According to DFT-PBEsol, Al2BP3 (I-4m2) (+2.25% shear strain between [001] and [110]) has a lowest optical phonon at the zone centre (negative if imaginary) of 117.7 cm⁻¹, a mean lattice thermal conductivity at 300 K of 42.70 W/(m K), a lattice thermal conductivity across the c axis at 300 K of 46.42 W/(m K) and a mean lattice thermal conductivity at 300 K with a single isotope of each element of 43.02 W/(m K).
At the DFT (r2SCAN) level, CaGeIn4Se8 (R3m) shows a volume of 28 Å³ per atom.
According to DFT-PBEsol, CaHf2Pt3 (P4/mmm) has a bulk modulus of 120 GPa.
According to DFT-PBEsol, Rb3AuI2 (Immm) has a hole mass (harmonic mean over directions) of 3.359 m_e, a shear modulus (Hill average) of 5.19 GPa, a Young's modulus (Hill average) of 13.44 GPa, a Poisson's ratio (Hill average) of 0.295 and a longitudinal speed of sound in a polycrystal of 2.050 km/s.
According to DFT (r2SCAN), CsLiTeO4 (F-43m) has a formation energy of -1.5 eV per atom.
According to DFT-PBEsol, MgHg6Se5Te2 (R3m) (-0.8% biaxial strain in the (0001) plane) has an energy relative to the unstrained cell of 0.967 meV/atom and a mean in-plane stress, positive in tension of -0.644 GPa.
According to r²SCAN+SOC, Pd3Pt (I4/mmm) (on the lattice of Rh3Pt) has a computed band gap of 0.0 eV.
At the MACE-MPA-0 (machine-learned potential) level, WC-type molybdenum phosphide (under +1.5% shear between [11-20] and [1-100]) shows an energy relative to the unstrained cell of 1.374 meV/atom and a shear stress of 2.052 GPa.